DFT results

monoclinic CaCoCrVSe₆ (No. 8) by r²SCAN -> formation energy per atom -0.95 eV atom⁻¹
hexagonal GdOs₃B₂ (No. 191) by r²SCAN -> formation energy per atom -0.34 eV atom⁻¹
Re4MnSi2 (Cmme), no spin by r²SCAN -> formation energy per atom -0.12 eV atom⁻¹
tetragonal Mn₅Ga₂ (No. 139) by GGA-PBEsol -> formation energy per atom -0.04 eV atom⁻¹
rhombohedral HfTa₂W₄ (No. 166) by r²SCAN -> formation energy per atom -0.06 eV atom⁻¹
orthorhombic Ag₃GaI₄ (No. 63) by r²SCAN -> formation energy per atom -0.33 eV atom⁻¹
orthorhombic CoWO₃(SeO₄) (No. 31) by r2SCAN+U+rVV10 -> formation energy per atom -1.44 eV atom⁻¹
ZnZrTe3 (Pm) by r2SCAN+rVV10 -> formation energy per atom -0.82 eV atom⁻¹
rhombohedral Ba₂AsI (No. 166) by HSE -> formation energy per atom -1.68 eV atom⁻¹
rhombohedral LuMgTiH₇ (No. 166) by r2SCAN+rVV10 -> formation energy per atom -0.48 eV atom⁻¹
monoclinic K₂VO(SeO₄)₂ (No. 9) by r2SCAN+U+rVV10 -> formation energy per atom -1.57 eV atom⁻¹
tetragonal LiV₃O₄ (No. 91) by r2SCAN+U -> formation energy per atom -2.32 eV atom⁻¹
Al4SiC2 (R-3m) by r²SCAN -> formation energy per atom -0.02 eV atom⁻¹
W3SiN6 (Cm) by r²SCAN -> formation energy per atom -0.72 eV atom⁻¹
cubic ordered Hf₀.₅Zr₀.₅Cr₂ (No. 216) by GGA-PBEsol -> formation energy per atom -0.07 eV atom⁻¹
triclinic In₃O₅ (No. 2) by r²SCAN -> formation energy per atom -1.62 eV atom⁻¹